Calculated properties

formula & symmetry & system & theory & remark & result \\
\hline
initially bare TiN(100), then modified (N replaced by 2 O: 2.8 per nm²) & - & recoil ejection of TiO from the surface, kick along the outward normal to the group TiO as a whole, which has 3 Ti-N and 2 Ti-O bonds to the surface and whose Ti lies 1.64 Å below the highest atom, 0.71 nm² cell at 0 K & PBEsol on r2SCAN geometries & not checked against measurements & rigid separation energy of neutral TiO from the surface (no atoms relaxed) 7.38 eV \\
Si-substituted Pca2₁ Hf0.5Zr0.5O2, 6.25% of cation sites & - & epitaxially strained to the (001) plane of the polar phase at +2% biaxial strain, in its own lowest-energy orientation, single Hf15Zr15Si2O64 SQS & r2SCAN+rVV10 & - & effective coordination number of Si 4.8; d_mean(Si), bond length 1.734 Å; effective coordination number of Hf 6.1; d_mean(Hf), bond length 2.111 Å; effective coordination number of Zr 6.3; d_mean(Zr), bond length 2.134 Å \\
In/Ta co-substituted Pca2₁ Hf0.5Zr0.5O2 (In on 12.5% of cation sites, Ta on 12.5% of cation sites) & - & fully relaxed, single Hf12Zr12In4Ta4O64 SQS & r2SCAN+rVV10 & not checked against measurements & calculated energy band gap (counting any defect levels) 4.10 eV \\
amorphous SiO2 with 4.1 OH per nm², carrying the product of O-H* + RuCp2 → O-Ru(C5H5)* + CpH & - & reaction Ru(C5H5)* + H2 → RuH(C5H5)* + H* (with that H on an atom that held the fragment), 1.45 nm² surface unit cell & r2SCAN+rVV10 & one patch of a glass that a learned potential made; the precursor's own reaction is doubtful; the slab has a lower form & transition-state Bader charge of the reacting O atom -1.48 e; transition-state Bader charge of the reacting Ru atom 0.73 e \\
Al-terminated L12 Al3Sc(100) with one adsorbed Cl atom per cell & - & 134 Å² surface cell & r2SCAN + Boltzmann transport & this method missed its lab check on pure metals & non-specularity 1 − p of electron scattering (0 if specular) 0.148; excess resistivity × film thickness per surface, thick-film limit 3.98 μΩ cm nm; diffuse scattering cross section per defect 17.3 Å²; increase in ρt over the clean surface, normalized to 1 defect per nm² 4.65 μΩ cm nm \\
amorphous InGaZnO4 & - & In atom (bonded to 5 O; 3.91 Å from the defect) at interstitial H (charge -1; as H on metal; nearest metals Zn at 1.6 Å, In at 2.0 Å, Zn at 2.5 Å, Zn at 2.5 Å and Ga at 3.0 Å) & DFT-r2SCAN & not checked against measurements; a learned potential made the glass; usually not the lowest form at this charge; without the cell's charged background, about 0.2 eV higher per unit of positive charge; with the core hole its sign may differ & initial-state indium 1s core-electron binding energy minus its mean value in the film without defects -0.39 eV; change in the atom's initial-state In 1s binding energy on introducing the defect -0.27 eV \\
elementary step CH3NCCH* + * → CH2NCCH* + H* on Ru(10-11) & - & - & rev-vdW-DF2 & this method missed its lab check & ETS − EIS, with the adsorbed reactant as initial state 0.74 eV \\
diamond cubic Si & Fd-3m & substitutional Os, lowest-energy configuration for each charge state & DFT-r2SCAN & - & elastic dipole P at charge 0, with Pij = P δij (positive for expansion of the host) -1.1 eV \\
4-formula-unit SrTiO3 perovskite supercell with 3 Ba substituted for Sr & - & lowest arrangement found, (001) film clamped to the lattice of SrRuO3, space group P4mm, pseudocubic axes a ≤ b & r2SCAN+rVV10 & not checked against measurements; for one orientation of the dopants; from finite fields, so perhaps 2-3% low & clamped-ion permittivity ε∞,a 5.64; bb component of the electronic dielectric tensor 5.64; ε∞ (E ∥ c) 5.03 \\
fluorosilicate glass (SiOF) with 7 atomic percent fluorine (model composition Si36F8O68) & - & one Cl2 molecule, guest in the most stable position of one cell, its centre 2.8 Å from the nearest atom of the empty glass, nearest guest–host pair Cl–O at 2.82 Å & r2SCAN+rVV10 & not checked against measurements; the glass is a bond-switching model & solution energy (relative to the free gas, negative if bound) -0.46 eV; zero-point energy correction to the solution energy 0.03 eV \\
amorphous In-Ga-Zn oxide (In:Ga:Zn = 2:1:1) & - & In atom (neighbours O at 2.11, 2.15, 2.17, 2.23, 2.36 and 2.47 Å; nearest metal Ga at 3.12 Å), defect-free, quenched sample 3 & HSE06 ΔSCF on r2SCAN geometries & not checked against measurements; a learned potential made the glass & EB(In 3d) − ⟨EB(In 3d, defect-free film)⟩ 0.22 eV \\
gas-phase dissociation BEtCl → BCl + C2H5 & - & - & ωB97M-V//ωB97X-D3(BJ) & not checked against measurements & dissociation energy at 0 K 2.53 eV \\
free-standing wurtzite (P6_3mc) GaN(10-10) slab with 8 cation layers & - & pristine surface & one-shot HSE06 on r2SCAN+rVV10 orbitals and geometries & this method missed its lab check; the k-mesh can miss a band edge & IP (bulk VBM, average of both sides) 6.60 eV \\
AbA/BaB/AbA-stacked 3-layer WS2 & - & atomic planes listed from the bottom, A/B/C for anions and a/b/c for cations & rev-vdW-DF2 & not checked against measurements & calculated energy band gap 1.19 eV \\
Ge & Fd-3m & Pb on Ge's site at the intrinsic stacking fault on (111), charge 0 & r2SCAN (VASP) & not checked against measurements & segregation energy at the site closest to the fault plane (negative = bound) -0.058 eV; change in fault energy per 1% of sites, estimated for a dilute random solid solution -0.9 mJ/m² \\
bare tungsten(110) & - & reaction Mo(PhEt)2 → C16H19Mo* + H* (by C-H scission; Mo(PhEt)2 = bis(ethylbenzene)molybdenum) at a full inhibitor layer of pyridine (bound by pyridine → C5H4N* + ½ H2; 4.7 per nm²), less one molecule per cell,, 1.48 nm² supercell, gas pressure 10 Pa & transition-state theory on optB88-vdW//r2SCAN+rVV10 & not checked against measurements; a spectator ligand has slipped on or left its metal; a structure isn't fully relaxed; other bonds change too; the inhibitors move aside, over an unknown barrier; with estimated vibrations & log10 of the reaction probability at 250 °C -4.7 \\
bare copper(111) & - & full inhibitor layer of acetic acid (bound by AcOH → C2H3O2* + ½ H2), 1.48 nm² surface unit cell, packing density 6.7 molecules/nm² & r2SCAN+rVV10 & - & widest pinhole diameter upon removal of the most weakly adsorbed molecule 2.1 Å; vdW surface coverage fraction 0.97; largest opening diameter 0.6 Å; ⟨z_top⟩ of the adsorbed molecules relative to the surface 4.5 Å \\
butanal adsorbed on hydroxylated α-Al2O3(0001), with 15.3 bridging OH per nm² & - & adsorbed as the whole molecule, 0.73 per square nanometre & r2SCAN+rVV10 & not checked against measurements & adsorbate binding energy Eb (more negative = stronger binding) -0.72 eV \\
In-Zn-O in the amorphous phase (In:Zn at. ratio 1:2) & - & In atom (bonded to 6 O at 2.11 to 2.41 Å), defect-free quenched configuration #2 & r2SCAN with semicore states & such values missed their lab check, which had only other elements; a learned potential made the glass & QCC C_Q for In-115 -240 MHz \\
wurtzite AlN & P63mc & vacant Al site complexed with a H interstitial, charge -2, atom: N with 3 Al at 1.79 to 1.80 Å, 2.1 Å from the defect & PBEsol ΔSCF on r2SCAN geometries & such values missed their lab check & N 1s core-level shift relative to the perfect crystal -2.44 eV \\
Mo(110) with 3.6 F per nm² on its terrace & - & etch step *MoOF2 + *F → MoOF3(g) (the Mo is an adatom, and takes F from the terrace), 1.12 nm² cell & RPBE//r2SCAN+rVV10 & not checked against measurements & reaction energy to the most stable adsorbed product state found 0.10 eV \\
baddeleyite (ZrO2) & - & substitutional Cl impurity at the O site, S = 1/2 center of charge 0 and roughly C1 symmetry, on the O site coordinated by 3 Zr at 2.09 Å on average & DD-PBE0 on HSE06 geometries & - & total chlorine spin population 0.01 electrons; total oxygen spin population 0.28 electrons; total zirconium spin population 0.70 electrons \\
amorphous mixed oxide of indium, gallium and zinc in the atomic proportions 1:3:2 & - & H atom (of a hydroxyl; nearest O at 0.982 and 1.74 Å; its O has Zn at 1.98 Å (which has 5 O), In at 2.15 Å (6 O)) at interstitial H (charge -1; as a hydroxyl; nearest metals Zn at 2.4 Å, In at 2.7 Å, In at 2.8 Å, Ga at 2.8 Å and Ga at 3.0 Å) & HSE06 on r2SCAN geometries & such values missed their lab check, which had only other elements; a learned potential made the glass; it may ionize in a larger cell; metals trap two of the electrons, and in HSE06 such forms are almost never as stable as charge +1 & ²H C_Q 0.236 MHz; electric field gradient asymmetry parameter 0.04 \\
SiGe (F-43m) with Tl replacing 3.12% of the Ge atoms (7.3×10²⁰ cm⁻³) & - & ordered alloy, periodically repeated neutral dopants, lattice constants fixed at the undoped r2SCAN values, no SOC & DFT-r2SCAN & not checked against measurements & calculated host bandgap before doping 0.774 eV \\
vacuum-separated Hf0.5Zr0.5O2 (011) slab containing 8 cation planes and constructed from the non-centrosymmetric orthorhombic structure (space group Pca2_1) & - & P along c, Hf and Zr ordered on alternate planes, F⁻ adsorption on the positive side and F-for-O substitution on the negative side, 1 of each per 37 Å² & r2SCAN+rVV10 & not checked against measurements & relative change in interlayer spacing from the bulk value for cation layers 1 and 2 (layer 1 at the positive face of the polarisation) -21.5 %; relative change in interlayer spacing from the bulk value for cation layers 2 and 3 (layer 1 at the positive face of the polarisation) 10.1 %; relative change in interlayer spacing from the bulk value for cation layers 3 and 4 (layer 1 at the positive face of the polarisation) -3.1 %; relative change in interlayer spacing from the bulk value for cation layers 4 and 5 (layer 1 at the positive face of the polarisation) 2.5 %; relative change in interlayer spacing from the bulk value for cation layers 5 and 6 (layer 1 at the positive face of the polarisation) -2.2 %; relative change in interlayer spacing from the bulk value for cation layers 6 and 7 (layer 1 at the positive face of the polarisation) 4.5 % \\
free pair of neutral rhodium and platinum atoms & - & lowest electronic state found, classical scattering, repulsive part of the potential, vs. center-of-mass energy & scalar-relativistic ωB97M-V & not checked against measurements & momentum-transfer cross section at 100 eV 5.08 Å²; momentum-transfer cross section at 300 eV 3.40 Å²; momentum-transfer cross section at 1000 eV 2.03 Å²; momentum-transfer cross section at 3000 eV 1.15 Å² \\
reaction CH3* → CH2* + H* on Al-terminated RuAl(100) precovered with 5.6 CH3 per nm² & - & 1.07 nm² surface supercell & harmonic transition-state theory on optB88-vdW//rev-vdW-DF2 & the same calculation in rev-vdW-DF2 missed its lab check on clean surfaces' barriers & log10 of the site-normalized backward rate constant in s⁻¹ at unit coverages, 300 °C 4.2 \\
Ga-Zn-O in the amorphous phase (Ga:Zn at. ratio 1:2) & - & Zn atom (bonded to 4 O; 2.69 Å from the defect) at interstitial H (charge +1; as a hydroxyl; nearest metals Zn at 2.5 Å, Zn at 2.7 Å, Zn at 2.8 Å, Ga at 2.8 Å and Ga at 3.1 Å) & HSE06 on r2SCAN geometries & such values missed their lab check; a learned potential made the glass; includes a lasting rearrangement of the glass & nuclear quadrupole coupling constant C_Q of ⁶⁷Zn 15.0 MHz \\
TaAl3 & I4/mmm & (110) surface, D022 structure, 16.3 Å slab, relaxed in the 1×1 cell, cut between atomic planes 1.36 Å apart, with Al outermost on one side and Ta and Al on the other, on the side cut with Al outermost, for the Ta atom 1.23 Å below the outermost atom & DFT-r2SCAN & - & outward displacement from the ideal bulk position 0.01 Å; displacement parallel to the surface from the ideal bulk site 0.00 Å; q_Bader -0.84 e; nearest Ta–Al separation 2.716 Å \\
gas-phase reaction SiHMe3 + NH3 → SiHMe2(NH2) + CH4 & - & - & ωB97M-V//PBE0-D3(BJ) & - & ΔH_rxn at 298 K -55.4 kJ/mol; reaction free energy at 298 K and 1 bar -56 kJ/mol; reaction free energy at 500 K and 1 bar -56 kJ/mol; reaction free energy at 700 K and 1 bar -56 kJ/mol \\
amorphous mixed oxide of indium, gallium and zinc in the atomic proportions 1:1:4 & - & Zn atom (bonded to 4 O; 3.81 Å from the defect) at interstitial H (charge -1; as a hydroxyl; nearest metals Zn at 2.5 Å, In at 2.5 Å, Zn at 2.6 Å, Zn at 2.6 Å and In at 2.7 Å) & LAK on r2SCAN geometries & such values missed their lab check; a learned potential made the glass; it may ionize in a larger cell; metals trap two of the electrons, and in HSE06 such forms are almost never as stable as charge +1; includes a lasting rearrangement of the glass & nuclear quadrupole coupling constant C_Q of ⁶⁷Zn -25.4 MHz \\
InN & P63mc & growth-type intrinsic stacking fault (I1) on (0001), εzz = +3% (z ∥ plane normal), enthalpy at the corresponding fixed σzz, repeat distance 50 Å & TASK on r2SCAN geometries & not checked against measurements & calculated bandgap of the fault-free crystal 0.407 eV \\